hcp Ru (11-24)[1-100] symmetrical tilt grain boundary containing N, 1.55 solute atoms per nm²
functional: RPBE
remark: the same calculation in r2SCAN missed its lab check
segregation energy from its most stable site in bulk Ru (negative if bound) (most stable site): -1.67 eV